Calculated properties

We ran LDA on the (100) surface of Cr₄Fe [No. 12] (11.5 Å thick layer) and found that its magnetic moment per atom is 0.39 μB per atom.
We ran HSE06 on a neutral Fe antisite on the Ga site (Fe_Ga) in Mn₂FeGaC [No. 123] (simulation box of 30 atoms) and found that its electronic DOS in a window of about ±0.4 eV centered on the Fermi energy is 0.254 states/eV per atom, its near-EF spin polarization is -25.23 %, its net μ_spin per cell is 58.52 μ_B and its maximum spin magnetic moment on a single atom is 3.465 μ_B.
When a two-dimensional (2D) nanosheet of MgVI₄ [No. 10] (1L) is calculated with r2SCAN+D3(BJ), the calculated bandgap is 2.20 eV.
We ran r2SCAN on H substituting for O (4-fold site) in CaCu2O3 [Pmmn] (8.33% H) and found that its electronic DOS in a window of about ±0.4 eV centered on the Fermi energy is 0.272 states/eV per atom.
We ran HSE06 on a film with its surfaces parallel to the (010) planes of GaAl₂N₃ (approx. thickness: 14 Å, orientation: {110} (parent cubic basis), substitution: B for outermost Al) and found that its CBM depth below vacuum is 3.32 eV.
When a film with its surfaces parallel to the (100) planes of RhPd₄Ni₄ (thickness ≈ 8 Å, indices referred to the ordered cell, Au substituted for the outermost Ni) is calculated with PBEsol, the magnetic moment per atom is 0.43 μB per atom.
When the (010) surface of Mg2Zn3SSe4 [Imm2] (8.1 Å film) is calculated with HSE06, the CBM depth below vacuum is 3.38 eV.
When V substituting for Zr in a sheet of Hf2ZrS4Se2 (1 in 4) is calculated with HISS (remark: doubtful: the run may have ended in a false, metastable or unconverged electronic or spin state), the calculated largest gap near EF is 1.644 eV, the calculated occupied-unoccupied gap is 0.289 eV and the maximum spin magnetic moment on a single atom is 1.853 μ_B.
When a Pb substitutional on Rh (Pb_Rh) in ScZnRhO₄ [No. 74] (substituted fraction x = 1/4) is calculated with r2SCAN+rVV10, the energy of substitution is 1.09 eV.
We ran PET-OMat-S+D3(BJ) (machine-learned potential) on P substituting for S (next to 3 Hf) in HfPt2S2Se4 [P3m1] (1 in 8) and found that its energy of substitution is 2.08 eV.
When a Sr substitutional on Eu (Sr_Eu) in EuNiSi₂ [No. 63] (substituted fraction x = 1/8) is calculated with r2SCAN (remark: not the ground state), the energy of substitution is 0.75 eV.
We ran PBEsol+DMFT on a neutral K vacancy (V_K) in KLaFe₂O₆ [No. 123] (simulation box of 40 atoms) and found that its largest local d moment surviving at long times in the paramagnet is 3.622 μ_B and its largest unscreened (instantaneous) d-shell local moment is 3.805 μ_B.
We ran PBEsol on SrVZnF₆ [No. 149] and found that its conduction-band effective mass is 0.56 m_0.
We ran r2SCAN on the (11-20) surface of Mo₂CSi [No. 187] (5.9 Å thick layer) and found that its vacuum work function is 3.98 eV.
When HfZr₃Re₈ [No. 156] is calculated with r2SCAN, the ΔEf is -0.44 eV per atom.
When a Mg substitutional on Hf (Mg_Hf) in HfNi₂Si₂ [No. 139] (substituted fraction x = 1/5) is calculated with SG4, the energy of substitution is 2.29 eV.
We ran MEAM (force field) on the (110) surface of CoNi3 [P4/mmm] (5.2 Å film) and found that its specific surface energy is 1.95 J/m².
When a Cl substitutional on O (Cl_O) (site 2 of 4) in TeSO₄ [No. 9] (substituted fraction x = 1/16) is calculated with PBEsol (remark: doubtful), the calculated largest gap near EF is 0.952 eV.
We ran PBEsol on TaW₃Nb [No. 42] and found that its electronic DOS in a window of about ±0.4 eV centered on the Fermi energy is 0.577 states/eV per atom, its GH is 106.4 GPa, its VRH Young's modulus is 282.1 GPa, its ν_VRH is 0.326, its longitudinal acoustic velocity (polycrystalline average) is 4.946 km s⁻¹ and its transverse sound velocity vt of the polycrystalline aggregate is 2.516 km s⁻¹.
When PtPdTeSe₃ [No. 7] is calculated with PBEsol, the cell parameter a is 7.428 Å, the unit-cell edge length b is 5.905 Å, the c-axis length is 6.032 Å, the ρ_calc is 8.361 g/cc, the average nearest-neighbor distance is 2.463 Å and the interaxial angle β in the conventional cell is 90.57 °.
We ran r2SCAN on a neutral Rh vacancy (V_Rh) in Ir₂RhAl₃ [No. 123] (24-atom host supercell, chemical potentials taken from the elemental phases) and found that its formation energy E_f is 2.23 eV.
We ran r2SCAN on a Ni substitutional on Al (Ni_Al) (11-fold site) in ZrPdAl₅ [No. 123] (substituted fraction x = 1/20) and found that its cell parameter a is 4.198 Å, its c-axis length is 6.724 Å, its mean dopant-site bond length (CN = 11) is 2.758 Å and its relative change in mean atomic volume is -1.143 %.
When C substituting for N in FePdNi2N [P4/mmm] (1 in 6) is calculated with PBEsol, the energy of substitution is 1.01 eV.
When Na₂AuCoO₄ [No. 38] is calculated with r2SCAN (remark: not the ground state), the conduction-band effective mass is 3.65 m_0.
We ran OFR2 on neutral Li in an interstitial position (Liᵢ) in K₃CrO₈ [No. 121] (24-atom host supercell, chemical potentials taken from the elemental phases) (remark: doubtful: it includes the strain energy of another functional's geometry) and found that its formation energy E_f is -0.65 eV.
We ran HSE06+D3(BJ) on a two-dimensional (2D) nanosheet of PdV₂Te₆ [No. 12] (number of layers: 2) and found that its magnetic moment per atom is 0.34 μB per atom.
We ran LDA on a N substitutional on S (N_S) (site 3 of 3) in TeS [No. 1] (substituted fraction x = 1/12) and found that its calculated largest gap near EF is 0.253 eV and its calculated occupied-unoccupied gap is 0.000 eV.
When La₂Cu₃PtGe₄ [No. 115] is calculated with r2SCAN, the electronic DOS in a window of about ±0.4 eV centered on the Fermi energy is 0.406 states/eV per atom.
When the neutral Ge self-interstitial (Geᵢ) in RbGeO₆I [No. 149] (27-atom host supercell, chemical potentials taken from the elemental phases) is calculated with SevenNet-l3i5+D3(BJ) (machine-learned potential), the formation energy E_f is -0.10 eV.
When the (11-20) surface of HfZrB₄ [No. 191] (9.4 Å thick layer) is calculated with HISS+SOC, the vacuum work function is 4.18 eV.
We ran r2SCAN on the (10-10) surface of LaPdHg [No. 189] (20.0 Å thick layer) and found that its specific surface energy is 1.11 J/m².
When BaSrIr₄CuSb₃ [No. 24] is calculated with PET-OMat-S (machine-learned potential), the V/N is 21.9 Å³ per atom.